Simulation summary

compound & space group & method & result \\
\hline
GdZnSbO & P4/nmm & r²SCAN & mean atoms-in-molecules (AIM) basin volume for Gd 16.5 Å^3; mean atoms-in-molecules (AIM) basin volume for Zn 15.3 Å^3; mean atoms-in-molecules (AIM) basin volume for Sb 34.3 Å^3; mean atoms-in-molecules (AIM) basin volume for O 13.3 Å^3 \\
Ba$_{2}$AlIr$_{3}$O$_{12}$ & R$\bar{3}$m & r²SCAN & density 7.24 g/cm3 \\
tavorite lithium manganese hydroxyphosphate & - & r²SCAN+U & d$_{NN}$(H–O) 0.99 angstrom; d$_{NN}$(P–O) 1.52 angstrom; d$_{NN}$(Mn–O) 1.89 angstrom; d$_{NN}$(Li–O) 1.97 angstrom \\
La2Ni4RhSi3 & P-4m2 & r²SCAN & interband contribution to ε$_{2}$ at 3 eV 11; interband contribution to ε$_{2}$ at 5 eV 8.0 \\
Y2Zn3 & Fdd2 & r²SCAN & bulk resistivity times mean free path along the axis where the product is largest 26.1 ×10⁻¹⁶ Ω m²; degree of transport spin polarisation 9 % \\
CsOsCl$_{6}$ & R$\bar{3}$m & HSE06 & calculated E$_{gap}$ 2.29 eV \\
Ca2CoNbO6 & P21/c & r²SCAN+U & electron m* at 11° relative to the a axis 0.76 mₑ; electron effective mass along the b axis 0.77 mₑ; electron effective mass at 11° from c* 0.86 mₑ \\
Rh$_{5}$In$_{7}$ & I4mm & r²SCAN & plasma energy ħω_p 3.18 eV; rms Fermi velocity ⟨v_F²⟩^(1/2) 3.56 ×10⁵ m/s; ρ·λ 18.9 ×10⁻¹⁶ Ω m²; minimum plasma frequency 2.45 eV; largest principal plasma frequency 3.49 eV; figure of merit ρλ along the optimal transport axis 15.9 ×10⁻¹⁶ Ω m² \\
Sc$_{5}$Zn$_{4}$Al & P4/mmm & r²SCAN & reflectance at a wavelength of 450 nm 49 %; reflectance at a wavelength of 550 nm 52 %; reflectance at a wavelength of 633 nm 54 %; reflectance at a wavelength of 650 nm 54 % \\
AgAu5Al & P4/mmm & r²SCAN & interband contribution to ε$_{2}$ at 0.5 eV 101; interband contribution to ε$_{2}$ at 0.75 eV 53; interband contribution to ε$_{2}$ at 1 eV 30; interband contribution to ε$_{2}$ at 1.25 eV 20; interband contribution to ε$_{2}$ at 1.5 eV 17; interband contribution to ε$_{2}$ at 2 eV 5.9 \\
Y$_{3}$ZnC & Pnma & r²SCAN & interband contribution to ε$_{2}$ at 0.5 eV 30; interband contribution to ε$_{2}$ at 0.75 eV 17; interband contribution to ε$_{2}$ at 1 eV 17; interband contribution to ε$_{2}$ at 1.25 eV 21; interband contribution to ε$_{2}$ at 1.5 eV 18; interband contribution to ε$_{2}$ at 2 eV 15 \\
Rb$_{3}$NbF$_{6}$ & P$\bar{1}$ & r²SCAN shifted to the HSE06 gap & principal refractive index at 589 nm (42° from b) 1.47; 589 nm refractive index for polarization 32° off the c-axis 1.48; index of refraction at 8° to the a-axis for a wavelength of 589 nm 1.49 \\
Y3O3Te & R-3 & r²SCAN + spin-orbit coupling & r2SCAN E$_{g}$ w/ SOC 0.15 eV \\
Y$_{4}$GaSe$_{3}$ & Cmmm & r²SCAN & interband contribution to ε$_{2}$ at 3 eV 5.8; interband contribution to ε$_{2}$ at 5 eV 5.8 \\
Mg$_{3}$RhIr$_{2}$Ga$_{3}$ & P$\bar{6}$2m & r²SCAN & 4p orbital population per Ga atom (occupied states) 2.5; mean energy of the filled gallium 4p states measured from the Fermi level -3.70 eV \\
PrVO4 & I41/amd & r²SCAN & average Bader charge of Pr 2.31 e; average Bader charge of V 2.26 e; average Bader charge of O -1.14 e \\
Sr$_{2}$AgAuAs$_{2}$ & P$\bar{6}$m2 & r²SCAN+rVV10 & modulus of rigidity (G) 37.4 GPa; elastic modulus 93.6 GPa; Poisson's ratio 0.25; density 7.15 g/cm3; bulk modulus −V(∂P/∂V) 58.1 GPa; universal anisotropy index A^U 0.39 \\
TaV$_{5}$Mn$_{6}$ & Cmmm & r²SCAN + spin-orbit coupling & Ta orbital moment for magnetization along the c axis -0.048 Bohr magnetons; Ta orbital moment for magnetization along the b axis -0.050 Bohr magnetons \\
Cu$_{15}$Al$_{4}$Sn & P4/mmm & r²SCAN & mean atoms-in-molecules (AIM) basin volume for Cu 13.5 Å^3; mean atoms-in-molecules (AIM) basin volume for Al 7.4 Å^3; mean atoms-in-molecules (AIM) basin volume for Sn 17.1 Å^3 \\
MnPd$_{3}$Cu & C2/c & r²SCAN & mean atomic volume 14.3 A^3/atom \\
PbCo(SeO3)2 & Pna21 & r²SCAN+U & average Bader charge of Pb 1.49 e; average Bader charge of Co 1.47 e; average Bader charge of Se 2.03 e; average Bader charge of O -1.17 e \\
rosickyite (sulfur) & - & r²SCAN+rVV10 & m$_{e}$* at 15° from the (100) plane normal 1.5 mₑ; electron effective mass along the b axis 2.2 mₑ; effective mass m$_{n}$* for electrons 15° away from the c axis 4.2 mₑ \\
ZrTi$_{5}$C$_{3}$ & C2/m & r²SCAN & mean atoms-in-molecules (AIM) basin volume for Zr 15.8 Å^3; mean atoms-in-molecules (AIM) basin volume for Ti 12.4 Å^3; mean atoms-in-molecules (AIM) basin volume for C 15.6 Å^3 \\
BiTaO4 & Pnna & r²SCAN & bismuth electric field gradient (V$_{zz}$) -49.4 ×10²¹ V/m²; EFG asymmetry (Bi) 0.30; Bi NQCC (absolute value) 504 MHz; highest nuclear quadrupole resonance frequency of bismuth 83.4 MHz; tantalum electric field gradient (V$_{zz}$) -5.56 ×10²¹ V/m²; EFG asymmetry (Ta) 0.79 \\
NbIr$_{3}$Al$_{2}$ & P4/mmm & r²SCAN & 4d orbital population per Nb atom (occupied states) 4.1; mean energy of the filled niobium 4d states measured from the Fermi level -2.67 eV; 5d orbital population per Ir atom (occupied states) 8.1; mean energy of the filled iridium 5d states measured from the Fermi level -3.35 eV; 3p orbital population per Al atom (occupied states) 2.2; mean energy of the filled aluminum 3p states measured from the Fermi level -4.91 eV \\
MnPd$_{2}$Zn & I4/mmm & r²SCAN & average imaginary part of the interband relative permittivity (800–2500 nm) 44 \\
LaAc$_{5}$P$_{6}$ & C2/m & r²SCAN+rVV10 & electron density-of-states effective mass 0.53 mₑ; CB effective density of states at room temperature 9.6e+18 cm^-3; energy separation to the next conduction band 0.67 eV; hole effective mass 0.42 mₑ; hole density-of-states effective mass 1.2 mₑ; effective density of states at the valence band edge at room temperature 3.3e+19 cm^-3 \\
Sc6Sb2As3Te & C2/m & r²SCAN & Sc 3d partial density of states at the Fermi level per eV per Sc atom 0.38; Sb 5s partial density of states at the Fermi level per eV per Sb atom 0.001; Sb 5p partial density of states at the Fermi level per eV per Sb atom 0.093; As 4s partial density of states at the Fermi level per eV per As atom 0.002; As 4p partial density of states at the Fermi level per eV per As atom 0.050; Te 5s partial density of states at the Fermi level per eV per Te atom 0.001 \\
NaTlAs$_{2}$O$_{6}$ & C2/c & r²SCAN & d$_{NN}$(As–O) 1.63 angstrom; d$_{NN}$(Na–O) 2.30 angstrom; d$_{NN}$(Tl–O) 2.80 angstrom \\
MgHfRhCu & F-43m & r²SCAN & plasma energy ħω_p 5.57 eV; rms Fermi velocity ⟨v_F²⟩^(1/2) 5.55 ×10⁵ m/s; ρ·λ 9.06 ×10⁻¹⁶ Ω m² \\
Ni$_{3}$InAs & Pmmn & r²SCAN & absorption cross section per unit volume of a small sphere in water from 400 to 700 nm 18 μm²/μm³; absorption cross section per unit volume of a small sphere in water from 700 to 1350 nm 6.1 μm²/μm³ \\
SrEuCu2Sn4 & Amm2 & r²SCAN & 5s orbital population per Sn atom (occupied states) 1.5; mean energy of the filled tin 5s states measured from the Fermi level -7.54 eV; 5p orbital population per Sn atom (occupied states) 3.0; mean energy of the filled tin 5p states measured from the Fermi level -2.76 eV \\